Task: estimate the DFT-LDA result for the (100) face of magnesium manganese copper sulfide (MgMnCu2S4) [I-42m, tetragonal] (13.3 Å thick film).
Answer: workfunction 5.34 eV

Q: What does HSE give for YNiSiN(100) surface [P4/nmm, tetragonal] (5.4 Å thick film)?
A: The workfunction is 3.33 eV.

Q: What does HSE give for the (100) face of iron aluminum boride (Fe3Al2B2) [Cmmm, orthorhombic] (5.8 Å thick film) (remark: doubtful: the cells may differ in a second way, such as a distortion that only some of them made, so their differences needn't come from the stated change)?
A: The workfunction is 4.14 eV.

Q: What does rev-vdW-DF2 give for a freestanding sheet of tantalum cobalt telluride (TaCo2Te3) [P21/m, monoclinic] (2-layer stack)?
A: The workfunction is 4.69 eV.

Task: estimate the HSEsol result for the (11-20) face of Hf2NiCu3Ga2 intermetallic [P3m1, trigonal] (8.2 Å thick film).
Answer: workfunction 4.60 eV

Task: estimate the GGA-PBEsol result for the (101) surface of Ag3Cu7 [P4/mmm] (11.2 Å film).
Answer: workfunction 4.46 eV

Q: What does r²SCAN give for the (0001) face of magnesium iron germanide (MgFe6Ge4) [R-3m, rhombohedral] (13.0 Å thick film)?
A: The workfunction is 4.89 eV.

Q: What does r²SCAN give for the (100) surface of BaCa [P4/nmm] (9.3 Å film)?
A: The workfunction is 2.48 eV.

Task: estimate the r²SCAN result for a freestanding sheet of zirconium vanadium telluride (ZrV2Te6) [C2/m, monoclinic] (1 monolayer).
Answer: workfunction 5.25 eV

Task: estimate the r²SCAN result for the (101) face of Zr4NiAg intermetallic [P4/mcc, tetragonal] (6.2 Å thick film).
Answer: workfunction 3.48 eV

Q: What does r²SCAN+D3(BJ) give for the (001) face of calcium indium fluoride (CaInF6) [Fm-3m, cubic] (8.6 Å thick film)?
A: The workfunction is 10.23 eV.

Q: What does GGA-PBEsol give for the (010) surface of TaW2Mo4 [Cm] (6.3 Å film)?
A: The workfunction is 4.18 eV.

Task: estimate the SG4 result for the (110) face of WPd5Cu4 intermetallic [P4/mmm, tetragonal] (5.9 Å thick film).
Answer: workfunction 4.82 eV

Task: estimate the HSE result for a slab model of the (101) surface of lutetium bismuth oxide (Lu2BiO2) (thickness: approx. 7 Å, indexing: ordered cell, substitution: Sc for outermost Lu) (remark: doubtful).
Answer: workfunction 3.07 eV

Task: estimate the mBEEF result for the (110) face of ScZrRuCo intermetallic [P4mm, tetragonal] (9.0 Å thick film) (remark: doubtful).
Answer: workfunction 4.17 eV

Task: estimate the DFT-LDA result for the (101) face of niobium silicide (Nb2Si) [I4/mcm, tetragonal] (7.8 Å thick film).
Answer: workfunction 4.19 eV

Q: What does AM05 give for the (10-10) face of Zr6SnBi2 intermetallic [P-62m, hexagonal] (13.3 Å thick film)?
A: The workfunction is 3.12 eV.

Q: What does HSE12s give for the (001) face of NiTi intermetallic [P21/m, monoclinic] (18.6 Å thick film)?
A: The workfunction is 4.11 eV.

Q: What does GGA-PBEsol give for the (11-20) face of Nb2W3Mo4 intermetallic [P-3m1, trigonal] (8.9 Å thick film)?
A: The workfunction is 4.65 eV.

Task: estimate the HSE12s+SOC result for the (100) surface of NbMoO4 [I-4m2] (6.0 Å film).
Answer: workfunction 3.86 eV

Task: estimate the r²SCAN result for the (110) face of hafnium zirconium carbide (Hf3ZrC4) [P4/mmm, tetragonal] (6.9 Å thick film).
Answer: workfunction 3.77 eV

Task: estimate the GGA-PBEsol result for the (010) surface of Y6C2PS3 [C2/m] (11.3 Å film).
Answer: workfunction 2.42 eV

Task: estimate the HSE result for the (110) face of Nb5Mo3 intermetallic [P4/mmm, tetragonal] (4.5 Å thick film).
Answer: workfunction 4.49 eV

Q: What does PBEsol+SOC give for the (100) face of TiMn2Ga5 intermetallic [I4/mmm, tetragonal] (3.8 Å thick film)?
A: The workfunction is 4.50 eV.